According to MACE-MPA-0+D3(BJ) (machine-learned potential), orthorhombic GaB$_{3}$N$_{2}$P$_{2}$ [#44] (+1.6% biaxial (010) strain at constant perpendicular cell length) (remark: doubtful: it relaxed to a cell whose proportions differ from the given one's by over 8%) has a strain energy of 10.02 meV per atom and a half-trace of the in-plane stress tensor (compression negative) of 7.716 GPa. At the r2SCAN meta-GGA level, orthorhombic GeSiCSn [#25] (under 16 GPa) shows a maximum distance from C to its first-shell neighbors of 1.847 Å and a volume strain ε$_{V}$ of -11.64 %.